According to one-shot HSE06 on r2SCAN+rVV10 orbitals and geometries, a freestanding (100)-oriented monoclinic HfO2 (P21/c) thin film with a thickness of 6 cation layers (27 Å² surface cell, 2 HF added to each of the top and bottom faces) (remark: not checked against measurements; sensitive to the arrangement of H) has an ionisation energy change ΔIE from the bare film (bulk band-edge reference, two-face average) of 0.03 eV.
According to r2SCAN+rVV10, the reaction Si-N + HCl → Si-Cl + H-N of one molecule with one Si-N bond in amorphous SiOCN network in which 11% of the atoms are hydrogen (simulation cell Si40O40N18C10H14) (at one 1.72 Å bond picked for a low transition state, with the attacked Si bonded to 1 O and 3 N, and the leaving N to 1 H and 2 Si at angles of 116° and 116° to the bond, at the transition state) (remark: the glass is a bond-switching model; the highest of 2 saddles; the attacked bond doesn't fully break) has an imaginary normal-mode frequency with the remainder of the glass matrix immobilized of 293 cm⁻¹, a distance of the departing nitrogen atom from the attacked silicon atom of 1.72 angstrom, a Si···Cl separation of the attacked centre and the guest molecule's Cl of 3.88 angstrom, a distance between the attacking molecule's chlorine and the transferring hydrogen of 1.29 angstrom and a N(leaving)–H(transferred) distance of 2.49 angstrom.
At the HSE06 on r2SCAN geometries level, an O atom (bonded to 1 Ga and 3 Zn; 2.72 Å from the defect) at an O vacancy holding one H (charge -1; as H on metal; the missing O was bonded to 2 Ga and 1 Zn; nearest metals Ga at 1.7 Å, Zn at 1.8 Å, Ga at 2.5 Å, Zn at 3.1 Å and Zn at 3.3 Å) in a-Ga-Zn-O (cation ratio Ga:Zn = 1:5) (remark: such values missed their lab check; a learned potential made the glass; metals trap two of the electrons, and in HSE06 such forms are almost never as stable as charge +1; the sign means little, as η is near 1) shows a NQCC C_Q for ¹⁷O of -2.43 MHz.
According to scalar-relativistic PBE0, an isolated pair of neutral Sb and Pt atoms (lowest electronic state found, head-on collision, by centre-of-mass energy) (remark: not checked against measurements) has a classical turning point at 300 eV of 1.015 angstrom, a classical turning point at 1000 eV of 0.761 angstrom and a classical turning point at 3000 eV of 0.561 angstrom.
According to r2SCAN+rVV10//rev-vdW-DF2, the sublimation 1/2 Cu2(C11H23N2O)2(s) → CuC11H23N2O(g) (C11H23N2O has SMILES CC(C)N=C([N-]C(C)C)OC(C)(C)C) (molecular crystal of Pbca symmetry, primitive cell containing 4 formula units) (remark: the same calculation in rev-vdW-DF2 missed its lab check on differences between like compounds) has a static sublimation energy without vibrational contributions of 332.8 kJ/mol and a molar enthalpy of sublimation at T = 298 K of 325.8 kJ/mol.
According to ωB97M-V/SMD//B3LYP-D4, the aqueous cleavage of the Si-O bond of Si(OH)-O at a corner of the prism Si6O9, on the edge between its two triangles, whose other corners bear H (a cluster model of SiO2) by HF2⁻ (1 M etchant, 3 more waters treated explicitly, associative channel) (remark: this method missed its lab check) has a ΔG‡ at 25 °C (maximum rise in G from the reactants or any prior minimum) of 52.6 kJ/mol, a base-10 logarithm of the per-bond Eyring rate in s⁻¹ at 25 °C and an etchant concentration of 1 mol L⁻¹ of 3.6 and an Eyring log(k_2/M⁻¹ s⁻¹) per bond at 25 °C and infinite dilution of 3.6.
At the r²SCAN level, the 36 In atoms in a-InGaZnO (In:Ga:Zn = 2:1:1) (defect-free quenched configuration #2) (remark: not checked against measurements; a learned potential made the glass) shows an atom-to-atom spread (1σ) of the initial-state In 1s shift of 0.31 eV, a most negative In 1s core-level binding-energy shift from the average (initial-state approximation) of -0.59 eV and a maximum ΔE_B(In 1s) (initial-state, relative to the atoms' mean) of 0.67 eV.
At the HSE level, a C atom (bonded to 1 C at 1.73 Å and 4 Si at 1.88 to 1.92 Å; 2.7 Å from the defect's centre; 1.4 Å into the 4H-SiC from the interface at the Si face (0001) of 4H-SiC) at interstitial H (charge +1; 0.6 Å into the amorphous SiO2 from the interface at the Si face (0001) of 4H-SiC) in a stack of SiO2 on the {0001} faces of 4H-SiC (remark: one small model of the interface) shows a carbon partial atomic charge (IAO scheme, ground state) of -0.89 e.
According to ωB97M-V//ωB97X-D3(BJ), the gas-phase dissociation CoEt(CO)3⁺ → Co(CO)3 + C2H5⁺ (remark: not checked against measurements; the double hybrid and the other functionals disagree) has a fragmentation energy at 0 K of 2.87 eV.
According to GGA-PBEsol, perovskite-phase SrTiO3 with Zr occupying 1 of the Ti sites in 4 formula units ((001) film, 0% epitaxial strain, P1 structure, pseudocubic cell with a ≤ b) (remark: the same calculation in PBEsol on the r2SCAN+rVV10 structure missed its lab check; for one orientation of the dopants) has an electronic contribution to the permittivity along a of 5.54, a relative permittivity at optical frequencies for E ∥ b of 5.55 and an optical permittivity ε_∞ along c of 5.46.
According to LAK on r2SCAN geometries, an H atom (neighbours Zn at 1.68 Å (which has 4 O), In at 1.82 Å (5 O); nearest O at 2.45 and 2.65 Å) at an O vacancy holding one H (charge 0; as H on metal; the missing O was bonded to 1 In, 1 Ga and 1 Zn; nearest metals In at 2.0 Å, Zn at 2.1 Å, Ga at 2.5 Å, Ga at 3.2 Å and Zn at 3.5 Å) in amorphous In-Ga-Zn oxide (In:Ga:Zn = 1:2:1) (remark: not checked against measurements; a learned potential made the glass; this form is never the stable one in HSE06) has a ¹H isotropic hyperfine coupling constant of 6.1 MHz, a principal value of A(¹H) with the smallest magnitude of 4.7 MHz, an intermediate-magnitude principal value of the ¹H hyperfine tensor of 5.5 MHz and a largest-magnitude eigenvalue of the ¹H hyperfine matrix of 8.0 MHz.
According to HSE06 + one-dimensional multiphonon theory, Ge on Si's site next to a vacancy of N in beta-Si3N4 (P63/m) (on the N site with 3 Si neighbours at a mean 1.73 Å, net spin 1 μB at charge 0 and 0 μB at charge -1, in a metastable form at charge -1) (remark: depends on where the coupling is taken; such values missed their lab check badly, and real capture can be far faster) has a σ_n (direct multiphonon, 300 K, q = 0) of 1.3e-21 cm², a σ_n (direct multiphonon, 150 K, q = 0) of 3.8e-22 cm², a σ_n (direct multiphonon, 450 K, q = 0) of 5.7e-21 cm², a direct multiphonon electron capture coefficient at 300 K for the defect in charge state 0 of 1.8e-14 cm³/s and an E_a of the electron capture cross section around 300 K, defect initially in charge state 0 of 0.08 eV.